compound & system & method & remark & e²qQ/h for ⁶⁹Ga [MHz] & site spin magnetisation (Voronoi-cell integration) [electrons] \\
\hline
GaN (gallium nitride) & complex of a manganese dopant on a gallium site and a gallium monovacancy, charge 0, spin 5/2, about Cs symmetry, nucleus: Ga with 4 N at 1.93 to 1.95 Å, 3.16 Å from the atom with the most spin, mean of 2 alike & r2SCAN on HSE06 geometries & may be spin-contaminated & 13.5 & 0.017 \\